DFT results

Formula	Symmetry	Case	expt.	Method	Remark	Result
cubic zirconium osmium telluride ZrOsTe	F-43m	-	-	r²SCAN	-	V/N 21.1 Å^3/atom
monoclinic lead zirconium oxide PbZrO3	P21/c	(100) surface	-	r²SCAN	-	γ_surf 0.05 J/m^2
NaLiYScSeS3	R-3m	-	-	r²SCAN	-	modulus of rigidity (G) 34 GPa; Young's modulus 83 GPa
BCT-ZnO	-	-	ZnO (P63mc): shear modulus 44.2 GPa, Young's modulus 123 GPa (298 K, isotropic average from single-crystal elastic constants)	r2SCAN+rVV10	-	modulus of rigidity (G) 32 GPa; Young's modulus 89 GPa
SnS	P-43m	-	SnS (orthorhombic, Pnma): smallest direct gap 1.3 eV (bulk)	HSE06	-	computed minimum direct energy gap 0.95 eV
KBaSb	F-43m	temperature: 900, bands: hse06, carriers: holes, doping: 19	-	phonons at Γ and the response to a field (r2SCAN)	-	low-frequency dielectric constant used as input to AMSET 9.0; effective polar-mode energy E_po 16 meV
tetragonal Fe-Co-Pt compound Fe8Co3Pt	I4/mmm	-	-	r²SCAN	-	computed electronic band gap 0.00 eV
Li2Zn3Ge3O4N4	P-4	temperature: 300	-	HSE06	-	phonon thermal conductivity in the direction of highest conductivity at 300 K from HSE06 Boltzmann transport calculations 27.73 W m⁻¹ K⁻¹; isotopically pure mean κ_L at 300 K (HSE06, BTE) 22.77 W m⁻¹ K⁻¹; fraction of the scattering of heat-carrying phonons arising from four-phonon (4ph) processes in an HSE06 Boltzmann transport calculation at 300 K 3.4 %; phonon MFP at 50% of cumulative κ_L at 300 K from the HSE06 Boltzmann transport equation 109.6 nm; phonon thermal conductivity along a at 300 K from the BTE with HSE06 force constants 27.73 W m⁻¹ K⁻¹; phononic thermal conductivity κ_ph parallel to the crystallographic b axis at 300 K from the BTE at the HSE06 level 27.73 W m⁻¹ K⁻¹
monoclinic copper vanadium molybdenum oxide CuVMoO6	C2	-	-	HSE06	-	computed minimum direct energy gap 0.95 eV
tetragonal Ho-Rh-Au compound Ho5RhAu9	I4mm	-	-	r²SCAN	4f moments left out	net magnetization 0.00 μ_B/atom
orthorhombic vanadium molybdenum oxide V2Mo2O11	Imm2	-	-	r2SCAN+rVV10	-	V/N 12.2 Å^3/atom
Sr3Pb2Be4Ti4O17	C2	-	-	r²SCAN	-	ρ 5.76 g cm⁻³; ΔE vs. competing phases 63 meV/atom; E_coh per atom 6.07 eV/atom
hexagonal calcium beryllium germanide CaBeGe	P-6m2	-	-	r2SCAN, harmonic	-	lowest Γ-point optical phonon frequency (r2SCAN, negative if imaginary) 167 cm⁻¹; max. phonon frequency at q = 0 (r2SCAN, without NAC) 442 cm⁻¹; lowest cell-doubling phonon frequency (r2SCAN, negative if imaginary) 93 cm⁻¹; frequency of the leading phonon instability in r²SCAN (negative, 0 if no mode is unstable) 0 cm⁻¹; ω_max (r2SCAN) 526 cm⁻¹; mean vibrational frequency from the r²SCAN functional 250 cm⁻¹
monoclinic manganese iron arsenide Mn5FeAs4	C2/m	(20-1) surface	-	r²SCAN	-	work function φ 4.24 eV
cubic TaK2SbO6	Fm-3m	temperature: 300	-	Boltzmann equation in r2SCAN	-	direction-averaged lattice contribution to the thermal conductivity at 300 K from Boltzmann transport theory at the r2SCAN level 18.95 W m⁻¹ K⁻¹; r2SCAN phonon thermal conductivity κ_ph in the direction of poorest heat conduction at 300 K 18.9 W m⁻¹ K⁻¹; κ_ph anisotropy ratio (max/min, 300 K, r2SCAN-BTE) 1.00; r2SCAN Boltzmann-equation mean phonon linewidth relative to frequency at 300 K 0.94 %; wave-like tunneling fraction of the lattice thermal conductivity at 300 K from the Boltzmann transport equation with r2SCAN 2.53 %
triclinic Be3SiO5	P-1	-	-	HSE06	-	computed minimum direct energy gap 7.60 eV
tetragonal tantalum selenide Ta5Se2	I4/mmm	-	-	optB86b-vdW	-	net magnetization 0.00 μ_B/atom
rhombohedral Ru4MoNb3Li3Ge4	R3m	treated as non-magnetic	-	HSE06	-	E_f -0.52 eV/atom
orthorhombic cesium copper oxide CsCuO	Cmcm	temperature: 300, bands: hse06, carriers: holes, doping: 19	-	r2SCAN's bands fitted to HSE06's (with spin-orbit coupling)	-	HSE06+SOC band gap of the bands used 2.25 eV
hexagonal ruthenium boride RuB	P63/mmc	-	-	r²SCAN	-	modulus of rigidity (G) 128 GPa; Young's modulus 338 GPa
BaV2O6	Pbam	(011) surface	-	r2SCAN+rVV10	-	γ_surf 0.63 J/m^2
orthorhombic Be4Sr2BaSi4B4O21	Pmn21	-	-	HSE06	-	computed electronic band gap 8.02 eV
ZrGe	Pnma	-	-	r²SCAN	-	line resistivity at 8 nm linewidth and 300 K (square cross-section, r2SCAN with any spin-orbit coupling correction) 71.5 micro-ohm cm; τ_Drude (300 K, r2SCAN, SOC-corrected where applicable) 32.4 fs; ρ_ph(77 K) from Ziman's formula (r2SCAN, with any SOC correction) 3.65 micro-ohm cm; ħω_p (r2SCAN, incl. any SOC correction) 2.37 eV; relative increase in electron-phonon resistivity with temperature at 300 K in r²SCAN (spin-orbit correction included, if any) 0.370 % per K; ρ_max/ρ_min over directions (r2SCAN, SOC-corrected where applicable) 1.14
CaO2	C2/c	-	-	HSE06	-	computed minimum direct energy gap 5.32 eV